Calculated properties

At the GLLB-SC level, TiGe2O6 (C222) (at 7.5 GPa) shows a theoretical band gap of 7.31 eV. According to rSCAN, AgCo (P3m1) (ferromagnetic configuration) has a density of states within about 0.2 eV of the Fermi level of 0.530 states/eV per atom, a mean Fermi velocity of 5.275 10⁵ m/s, a spin polarisation near the Fermi level of -49.26 % and a largest spin moment on one atom of 1.935 μB. According to r²SCAN, ordered Mg0.5Hg0.25Zn0.25S (P4mm) (remark: doubtful: it relaxed to a cell whose proportions differ from the given one's by over 8%) has a lowest optical phonon at the zone centre (negative if imaginary) of -62.92 cm⁻¹. At the SevenNet-0 (machine-learned potential) level, In4CdAs4S (R3m) ((10-10) plane strained biaxially by +1.5%, remaining dimensions unchanged) shows an energy relative to the unstrained cell of 3.590 meV/atom and a mean in-plane stress, positive in tension of 1.274 GPa. According to r²SCAN, In2CuAgSe4 (Aem2) (remark: doubtful: it includes the strain energy of another functional's geometry) has an energy relative to the I-4 order of 32.33 meV/atom. At the GGA-PBE level, ordered Hf0.5Zr0.5 (R-3m) shows a bulk modulus of 96 GPa. According to LDA, WTiCN (P3m1) (-3% uniaxial deformation along [0001]) has a net moment of 0.00 μB/atom. According to GGA-PBEsol, boron nitride (P6_3/mmc) (biaxially strained by +2.4% in the (0001) plane) (remark: doubtful) has a hole mass (harmonic mean over directions) of 1.169 m_e. According to GGA-PBEsol, zirconium orthosilicate (P2) (remark: doubtful) has a hole mass (harmonic mean over directions) of 2.235 m_e. According to WC, MoTaSe2Te2 (P3m1) (biaxially strained by +1.6% in the (0001) plane) has a density of states within about 0.2 eV of the Fermi level of 0.513 states/eV per atom. At the GGA-PBEsol level, Co4Cu (Cm) shows a volume of 10.5 Å³/atom. At the PBE+D3(BJ) level, AlBN2 (P-6m2) (under 1 GPa pressure) shows a lattice constant a of 2.864 Å, a lattice constant c of 6.598 Å, a density of 2.331 g/cm³, a mean distance to the nearest neighbour of 1.654 Å, a shortest distance from Al to its first shell of neighbours of 1.654 Å and a longest distance from Al to its first shell of neighbours of 1.654 Å.